[SOGGA11] Ti3VGe4Si4 in C2, Si(Ge)^{0} (next to 3 Ge, 2 Si, 2 Ti and 3 V), 36-atom cell, chemical potentials of the pure elements (remark: doubtful: it includes the strain energy of another functional's geometry): ΔEf = -0.04 eV
[DFT (PBEsol)] Sc4Zn3Al in R-3m, Sc(Zn)^{0} (site 1 of 2), 32-atom cell, chemical potentials of the pure elements: ΔEf = 1.94 eV
[DFT (PBEsol)] Ti4WIn3 in P4/mmm, V(W)^{0}, 32-atom cell, chemical potentials of the pure elements: ΔEf = 1.97 eV
[hybrid DFT (HSE06)] Cd2HgSe3 in R3, V(Cd)^{0} (site 2 of 2), 24-atom cell, chemical potentials of the pure elements (remark: doubtful: it includes the strain energy of another functional's geometry): ΔEf = 4.20 eV
[DFT (PBEsol)] LaIr2CoAl4 in R-3m, V(Al)^{0} (4-fold site), 32-atom cell, chemical potentials of the pure elements: ΔEf = 2.59 eV
[DFT (PBEsol)] strontium thioaluminate (SrAl2S4) in Cccm, Sr(Al)^{0}, 28-atom cell, chemical potentials of the pure elements: ΔEf = 1.08 eV
[r2SCAN+SOC] Ni2Sn3 in P63/mmc, V(Sn)^{0} (10-fold site), 30-atom supercell, Sn-rich conditions: ΔEf = 1.45 eV
[hybrid DFT (HSE06)] La6RhZn2 in P-62m, neutral Rh-on-Zn antisite, 27-atom cell, from the pure elements (remark: doubtful: it includes the strain energy of another functional's geometry): ΔEf = -1.13 eV
[MACE-MPA-0 (machine-learned potential)] CoSn8 in P31m, Sn(i)^{0}, 27-atom supercell, Co-rich conditions: ΔEf = 0.15 eV
[DFT (PBEsol)] TiCu9In2 in C2/m, V(In)^{0}, 36-atom cell, chemical potentials of the pure elements: ΔEf = 1.49 eV
[hybrid DFT (HSE06)] Mg4In2N in I41/amd, V(N)^{0}, 28-atom cell, chemical potentials of the pure elements (remark: doubtful: it includes the strain energy of another functional's geometry): ΔEf = 2.00 eV
[DFT (PBEsol)] tetragonal sodium thioantimonate in P-421c, H(i)^{0}, 32-atom cell, chemical potentials of the pure elements: ΔEf = 0.78 eV